Simulation summary

Compound & Space group & Case & expt. & Method & Work function [eV] \\
\hline
Ag4 Al1 (1 0 0) surface & I4/m & 9.5 Å slab & - & DFT (PBEsol) & 4.17 \\
Pd5 Sc4 Zr1 (1 1 0) surface & P4/mmm & 9.1 Å slab & - & hybrid DFT (HSE06) & 3.56 \\
Al1 Au1 Ni1 Zr1 (10-10) surface & P-3m1 & 11.0 Å slab & - & N12 & 3.57 \\
Al1 Ca4 Ga2 (10-11) surface & R-3m & 13.1 Å slab & - & v2-sregTM & 3.02 \\
Nb1 O4 Sr2 (1 0 0) surface & I4/mmm & 8.0 Å slab & - & HSEsol & 2.05 \\
Sn1 Ti2 & - & (10-10) surface slab, with a thickness of about 8 Å & - & vdW-DF3-opt2 & 4.42 \\
Hf1 N1 (10-10) surface & P63/mmc & 10.8 Å slab & Hf1 N1 (Fm-3m): work function = 3.7 eV & hybrid DFT (HSE06) & 3.89 \\
Sc3Ir2Co & P-3m1 & (10-10) surface, 11.6 Å film & - & SOGGA & 3.31 \\
Ge1 Mn1 Rh1 Ti1 (1 1 0) surface & F-43m & 12.6 Å slab & - & DFT (PBEsol) & 4.46 \\
Sc2NiAl4Ge2 & I4/mmm & (001) surface, 9.3 Å film & - & DFT (LDA) & 3.20 \\
FeB-type ZrSi (1 1 0) surface & - & 6.6 Å slab & - & r²SCAN+SOC & 3.93 \\
Co3 Ni2 Pt1 (11-20) surface & P3m1 & 5.1 Å slab & - & DFT (PBEsol) & 4.68 \\
Ga3 Y4 Zn1 (1 0 0) surface & Imm2 & 7.9 Å slab & - & DFT (r2SCAN) & 3.15 \\
Cr1 Mn1 V4 (1 1 0) surface & P4/mmm & 4.1 Å slab & - & r²SCAN+rVV10 & 4.71 \\
Mo5 Nb6 Rh1 (0 0 1) surface & Immm & 13.5 Å slab & - & DFT (PBEsol) & 4.64 \\
Ge2 Lu2 Mg1 (1 0 0) surface & P4/mbm & 7.1 Å slab & - & optB88-vdW & 3.22 \\
Au1 Bi1 Mg2 Pd4 (11-20) surface & R-3m & 9.1 Å slab & - & AM05 & 4.11 \\
P1 Pd1 Sr1 (11-20) surface & P-6m2 & 6.1 Å slab & - & MS-PBEl & 3.07 \\
Nb1 Pd1 Si1 (0 1 0) surface & Pnma & 5.6 Å slab & - & optB88-vdW & 4.67 \\
Co1 Pt1 & - & (001) surface slab, thickness ≈ 7 Å, Rh substituted for the outermost Pt & - & r²SCAN+SOC & 4.74 \\
Ca1 Ru4 Y5 (1 1 0) surface & P4/mmm & 9.6 Å slab & - & hybrid DFT (HSE06) & 3.29 \\
La2 Ni1 Y1 (0 0 1) surface & Pnma & 9.4 Å slab & - & DFT (LDA) & 3.20 \\
Pt2 Se10 Sn1 V2 & Cm & two-dimensional (2D) nanosheet, layer number N = 1 & - & r²SCAN+D3(BJ) & 5.67 \\
Ba1 La1 Pd2 Sb2 (11-20) surface & P-3m1 & 9.1 Å slab & - & MS-PBEl & 3.29 \\
Ir1 O4 Sc1 (0 0 1) surface & P21/c & 10.6 Å slab & - & r²SCAN+rVV10 & 5.68 \\
Co (0001) surface & P6/mmm & 5.6 Å slab & Co (P63/mmc): work function = 5.2 eV (single crystal, (0001) face, angle-resolved photoemission) & DFT (PBEsol) & 4.41 \\
Co4 Cu1 Se8 (0 0 1) surface & F-43m & 14.6 Å slab & - & DFT (PBEsol) & 5.19 \\
SrRh2Sn2 & P4/nmm & (100) surface, 6.8 Å film & - & optB88-vdW & 3.80 \\
AgIn5 & - & (110) film, about 9 Å thick, with Ga for the outermost In & - & DFT (PBEsol) & 4.32 \\
Co2 Ni6 Pd1 (0 0 1) surface & C2/m & 7.1 Å slab & - & DFT (LDA) & 4.35 \\
Mg1 Ni1 Si1 (1 0 0) surface & P4/nmm & 9.6 Å slab & - & DFT (r2SCAN) & 4.33 \\
Ba1 Co1 Ni1 P2 (1 0 0) surface & I-4m2 & 3.8 Å slab & - & hybrid DFT (HSE06) & 4.43 \\